Crystal, Space group, Theory, Result
CaAlSiN3, P21, DFT-PBEsol, formation energy -1.42 eV/atom
Al7P2As3Sb2, R3m, TASK, calculated band gap 1.11 eV